Simulation summary

ordered Na0.8Li0.2I in Immm; PBEsol (remark: without LO-TO splitting); ω_max(Γ): 217 cm^-1
K2HN3C3O3 in Cmcm, As_C (site 2 of 2), 1 in every 6 substituted; PBEsol; net spin magnetisation per cell: 1 μ_B; largest single-site spin moment (m_max): 0.184 μ_B
ordered W0.5Mo0.5O2 in P-6m2, Vac_Mo^0, (0001)-oriented, in-plane biaxial strain of +2%, supercell size 24 atoms; rev-vdW-DF2; average outward breathing displacement of the defect's nearest neighbours: 0.123 Å; largest host-atom relaxation distance: 0.164 Å
(001) VNbO4 surface in P2/c, t_film = 10.0 Å; PBEsol; surface energy: 1.24 J/m^2
Cs2Sr2AsBi in P4mm, Sn_Bi, 1 in every 4 substituted; MACE-MPA-0+D3(BJ) (machine-learned potential); ΔE_sub: 1.03 eV
V2NiCu in P4/mmm, neutral V-on-Ni antisite, 36-atom cell; r2SCAN; average outward breathing displacement of the defect's nearest neighbours: 0.032 Å; largest host-atom relaxation distance: 0.051 Å
Y2CrFe3Co2C2 in Fmmm; r2SCAN (remark: doubtful: the cell isn't fully relaxed); density of states within about 0.4 eV of the Fermi energy: 0.785 states/eV per atom; spin polarization P close to the Fermi level: -51.03 %; largest single-site spin moment (m_max): 2.413 μ_B; enthalpy of mixing ΔH_mix from the P4/mmm end members YFe2CoC and YCr2CoC: 9.499 meV/atom
Mg9LaRh3 in P-1, Vac_Rh^0 (next to 10 Mg), 26-atom cell, μi = μi(pure element); r2SCAN+SOC (remark: doubtful: it includes the strain energy of another functional's geometry); ΔEf: 2.07 eV
RhPt2Ga2 in P-3m1, (0001) surface, 10.4 Å film; mTASK (remark: doubtful); E_vac − EF: 4.48 eV
(001) Rh2ZnIn5 surface in P42/m, t_film = 10.7 Å; r2SCAN; average nearest-neighbor distance: 2.618 Å; slab thickness between the outermost nuclei: 10.53 Å; min. internuclear distance: 2.568 Å
HfTiFeIr in F-43m; PBEsol; lowest optical phonon frequency at Γ (imaginary shown as negative): 165.0 cm^-1
(111) Na2PdH6 surface in Fm-3m, t_film = 4.2 Å; HSE06; theoretical band-gap energy: 4.63 eV
(100) MoFePtNi surface in I-4m2, t_film = 5.4 Å; PBEsol (remark: doubtful); surface energy: 2.88 J/m^2
HfTiZr6Pd4 in I4mm; r2SCAN; V/N: 19.5 A^3/atom
(100) CoCuAl surface in P21/m, t_film = 15.4 Å; HSE06 (remark: doubtful: it includes the strain energy of another functional's geometry); surface energy: 1.76 J/m^2
Ta4IrPdNi2Si8 in Cm; MACE-MPA-0 (machine-learned potential) (remark: doubtful: it relaxed to a cell whose proportions differ from the given one's by over 8%); modulus of rigidity (Hill average): 60.14 GPa; Young's modulus (Voigt–Reuss–Hill average): 158.9 GPa; highest Gamma-point phonon wavenumber of the calculated cell: 350.1 cm^-1; enthalpy of mixing ΔH_mix from the Pm end members Ta2PdNiSi4 and Ta2IrNiSi4: -0.686 meV/atom; νH: 0.321; longitudinal wave velocity of the polycrystalline aggregate: 4.859 km/s